Ag_i migration in hafnium oxide (HfO2) in Pca2_1 (path: the lowest for long-range travel along one line, charge 0) was studied in hybrid DFT (HSE06) (remark: a rival form or path lies close; the supercell may bias an open shell's anisotropy; not checked against measurements), where its minimum eigenvalue of ΔP_ij = P_ij(saddle) − ⟨P_ij(ground state)⟩, averaged over orientations, P being the elastic dipole tensor (positive for expansion) equals -4.3 eV, its intermediate principal value of the saddle-point elastic dipole tensor relative to the orientation-averaged ground state (positive = expansive) equals 7.9 eV and its largest principal value of the saddle-point elastic dipole tensor relative to the orientationally averaged ground-state dipole tensor (positive for lattice expansion) equals 8.7 eV. V_Si-mediated B_Si diffusion in fluorite-type cobalt disilicide (path: the lowest for long-range travel) was studied in DFT (r2SCAN) (remark: a rival form or path lies close; not checked against measurements), where its minimum eigenvalue of ΔP_ij = P_ij(saddle) − ⟨P_ij(ground state)⟩, averaged over orientations, P being the elastic dipole tensor (positive for expansion) equals -3.7 eV, its intermediate principal value of the saddle-point elastic dipole tensor relative to the orientation-averaged ground state (positive = expansive) equals -1.2 eV and its largest principal value of the saddle-point elastic dipole tensor relative to the orientationally averaged ground-state dipole tensor (positive for lattice expansion) equals 14.8 eV. Within hybrid DFT (HSE06), Li_i migration in 4H-silicon carbide in P6_3mc (path: the lowest for long-range travel within one plane, charge +1) (remark: a rival form or path lies close; not checked against measurements) is found to have a minimum eigenvalue of ΔP_ij = P_ij(saddle) − ⟨P_ij(ground state)⟩, averaged over orientations, P being the elastic dipole tensor (positive for expansion) of -3.1 eV, an intermediate principal value of the saddle-point elastic dipole tensor relative to the orientation-averaged ground state (positive = expansive) of 4.5 eV and a largest principal value of the saddle-point elastic dipole tensor relative to the orientationally averaged ground-state dipole tensor (positive for lattice expansion) of 5.3 eV. Au_i migration in diamond cubic silicon in Fd-3m (path: the lowest for long-range travel, charge +1) was studied in hybrid DFT (HSE06) (remark: the same calculation in r2SCAN missed its lab check), where its minimum eigenvalue of ΔP_ij = P_ij(saddle) − ⟨P_ij(ground state)⟩, averaged over orientations, P being the elastic dipole tensor (positive for expansion) equals -2.9 eV, its intermediate principal value of the saddle-point elastic dipole tensor relative to the orientation-averaged ground state (positive = expansive) equals -1.7 eV and its largest principal value of the saddle-point elastic dipole tensor relative to the orientationally averaged ground-state dipole tensor (positive for lattice expansion) equals -1.7 eV.